compound, symmetry, case, method, calculated largest spacing between adjacent energy levels near the Fermi level [eV], calculated occupied-unoccupied gap [eV]
Be1 Br2, "C2/c, #15", -, HSE06@PBE, 6.530, 6.530
Al1 Ga3 In2 N6, "P3m1, #156", "neutral Al-on-In antisite (site 2 of 2), 36-atom host supercell", PBE+D3(BJ), 0.780, 0.780
Sb2 Se3, -, 2D slab, DFT-PBEsol, 0.694, 0.694
ordered BiSbSe0.5Te2.5, -, "I substitutional on Te (next to 1 Bi and 2 Sb) in a sheet, 10% I doping", DFT (LDA), 0.575, 0.000